Computed values

At the r²SCAN level, Pt2RuHo3 (P4/mmm) shows a mean atomic volume of 20.0 Å³/atom.
At the r²SCAN level, GaK3O3 (C2/m) shows a density of 3.15 g/cm^3, an energy relative to competing phases of -34 meV per atom and a cohesive energy (E_coh) of 3.76 eV atom⁻¹.
According to r²SCAN+rVV10, the InNaSi2O6 pyroxene (11-1) surface has a valence band maximum below the vacuum level of 6.53 eV.
At the r²SCAN level, HfTiN2 (R-3m) shows a ΔE_f of -1.89 eV atom⁻¹.